DFT results

Q: What does r2SCAN+rVV10 give for the reaction Zr-O-H* + SiH3(NiPr2) → Zr-O-SiH3* + HNiPr2 (next cycle's ligand exchange; following O-H* + ZrCl4 → O-ZrCl3* + HCl and then O-ZrCl3* + H2O → O-ZrCl2(OH)* + HCl and then O-ZrCl2(OH)* + H2O → O-ZrCl(OH)2* + HCl and then O-ZrCl(OH)2* + H2O → O-Zr(OH)3* + HCl; the grafted Zr is bonded to one O and one OH of the surface) on OH-terminated α-cristobalite SiO2(101) with 4.9 OH nm⁻² as single silanols (1.63 nm² supercell)?
A: The zero-point correction to the activation barrier (from an intermediate) is -0.03 eV, the zero-point correction to ETS − E(separated reactants) is 0.02 eV, the zero-point correction to the adsorption energy of the unreacted molecule is -0.03 eV and the vibrational zero-point energy of the separated products relative to the separated reactants is 0.04 eV.